isolated neutral Sc–Xe diatomic system, lowest electronic state found, spin-unrestricted / scalar-relativistic r2SCAN / ⟨S²⟩ value at R = 0.6 Å: 0.76 / ⟨S²⟩ value at R = 0.7 Å: 0.75 / ⟨S²⟩ value at R = 0.8 Å: 0.75 / ⟨S²⟩ value at R = 0.9 Å: 0.76 / ⟨S²⟩ value at R = 1 Å: 3.76 / ⟨S²⟩ value at R = 1.1 Å: 8.76
isolated neutral Cu–Lu diatomic system, lowest electronic state found, spin-unrestricted / scalar-relativistic r2SCAN / ⟨S²⟩ value at R = 1.4 Å: 2.17 / ⟨S²⟩ value at R = 1.5 Å: 2.15 / ⟨S²⟩ value at R = 1.6 Å: 2.01 / ⟨S²⟩ value at R = 1.8 Å: 2.02 / ⟨S²⟩ value at R = 2 Å: 0.00 / ⟨S²⟩ value at R = 2.2 Å: 0.00
isolated neutral Se–Sb diatomic system, lowest electronic state found, spin-unrestricted / scalar-relativistic r2SCAN / ⟨S²⟩ value at R = 2.2 Å: 0.76
isolated neutral Fe–I diatomic system, lowest electronic state found, spin-unrestricted / scalar-relativistic r2SCAN / ⟨S²⟩ value at R = 0.7 Å: 0.75 / ⟨S²⟩ value at R = 0.8 Å: 0.76 / ⟨S²⟩ value at R = 0.9 Å: 0.76 / ⟨S²⟩ value at R = 1 Å: 0.75 / ⟨S²⟩ value at R = 1.1 Å: 0.76 / ⟨S²⟩ value at R = 1.2 Å: 3.76
an isolated pair of neutral C and Y atoms, lowest electronic state found, spin-unrestricted / scalar-relativistic r2SCAN / ⟨S²⟩ value at R = 1.5 Å: 0.75 / ⟨S²⟩ value at R = 1.6 Å: 0.76
isolated neutral Sc–Ga diatomic system, lowest electronic state found, spin-unrestricted / scalar-relativistic r2SCAN / ⟨S²⟩ value at R = 0.2 Å: 2.00 / ⟨S²⟩ value at R = 0.25 Å: 6.01 / ⟨S²⟩ value at R = 0.3 Å: 2.34 / ⟨S²⟩ value at R = 0.35 Å: 2.01 / ⟨S²⟩ value at R = 0.4 Å: 2.01 / ⟨S²⟩ value at R = 0.45 Å: 2.20
an isolated pair of neutral S and Kr atoms, lowest electronic state found, spin-unrestricted / scalar-relativistic r2SCAN / ⟨S²⟩ value at R = 0.2 Å: 2.00 / ⟨S²⟩ value at R = 0.25 Å: 2.00 / ⟨S²⟩ value at R = 0.3 Å: 2.00 / ⟨S²⟩ value at R = 0.35 Å: 2.00 / ⟨S²⟩ value at R = 0.4 Å: 2.00 / ⟨S²⟩ value at R = 0.45 Å: 2.00
an isolated pair of neutral As and Au atoms, lowest electronic state found, spin-unrestricted / scalar-relativistic r2SCAN / ⟨S²⟩ value at R = 0.8 Å: 0.00 / ⟨S²⟩ value at R = 0.9 Å: 0.00 / ⟨S²⟩ value at R = 1 Å: 2.01 / ⟨S²⟩ value at R = 1.1 Å: 2.01 / ⟨S²⟩ value at R = 1.2 Å: 2.01 / ⟨S²⟩ value at R = 1.3 Å: 2.01
isolated neutral P–Pt diatomic system, lowest electronic state found, spin-unrestricted / scalar-relativistic r2SCAN / ⟨S²⟩ value at R = 0.25 Å: 0.76 / ⟨S²⟩ value at R = 0.3 Å: 0.75 / ⟨S²⟩ value at R = 0.35 Å: 0.76 / ⟨S²⟩ value at R = 0.4 Å: 0.76 / ⟨S²⟩ value at R = 0.45 Å: 0.76 / ⟨S²⟩ value at R = 0.5 Å: 0.76
isolated neutral K–Ga diatomic system, lowest electronic state found, spin-unrestricted / scalar-relativistic r2SCAN / ⟨S²⟩ value at R = 0.5 Å: 2.01 / ⟨S²⟩ value at R = 0.6 Å: 2.01 / ⟨S²⟩ value at R = 0.7 Å: 2.01 / ⟨S²⟩ value at R = 0.8 Å: 2.01 / ⟨S²⟩ value at R = 0.9 Å: 2.01 / ⟨S²⟩ value at R = 1 Å: 2.01
isolated neutral N–Ne diatomic system, lowest electronic state found, spin-unrestricted / scalar-relativistic r2SCAN / ⟨S²⟩ value at R = 1.3 Å: 0.76 / ⟨S²⟩ value at R = 1.4 Å: 0.76 / ⟨S²⟩ value at R = 1.5 Å: 3.76 / ⟨S²⟩ value at R = 1.6 Å: 3.76 / ⟨S²⟩ value at R = 1.8 Å: 3.75 / ⟨S²⟩ value at R = 2 Å: 3.75
isolated neutral Al–Ru diatomic system, lowest electronic state found, spin-unrestricted / scalar-relativistic r2SCAN / ⟨S²⟩ value at R = 1.8 Å: 0.99 / ⟨S²⟩ value at R = 2 Å: 1.23
isolated neutral Fe–Ga diatomic system, lowest electronic state found, spin-unrestricted / scalar-relativistic r2SCAN / ⟨S²⟩ value at R = 1.2 Å: 3.83 / ⟨S²⟩ value at R = 1.3 Å: 3.83 / ⟨S²⟩ value at R = 1.4 Å: 3.84 / ⟨S²⟩ value at R = 1.5 Å: 3.86 / ⟨S²⟩ value at R = 1.6 Å: 3.90 / ⟨S²⟩ value at R = 1.8 Å: 4.07
an isolated pair of neutral Rb and Sn atoms, lowest electronic state found, spin-unrestricted / scalar-relativistic r2SCAN / ⟨S²⟩ value at R = 2.2 Å: 0.76 / ⟨S²⟩ value at R = 2.4 Å: 3.75 / ⟨S²⟩ value at R = 2.6 Å: 3.75 / ⟨S²⟩ value at R = 2.8 Å: 3.75
isolated neutral Br–Xe diatomic system, lowest electronic state found, spin-unrestricted / scalar-relativistic r2SCAN / ⟨S²⟩ value at R = 1.3 Å: 0.75 / ⟨S²⟩ value at R = 1.4 Å: 0.75 / ⟨S²⟩ value at R = 1.5 Å: 0.75 / ⟨S²⟩ value at R = 1.6 Å: 0.75 / ⟨S²⟩ value at R = 1.8 Å: 0.75 / ⟨S²⟩ value at R = 2 Å: 0.75
isolated neutral Al–Co diatomic system, lowest electronic state found, spin-unrestricted / scalar-relativistic r2SCAN / ⟨S²⟩ value at R = 1.6 Å: 2.10 / ⟨S²⟩ value at R = 1.8 Å: 2.22 / ⟨S²⟩ value at R = 2 Å: 2.15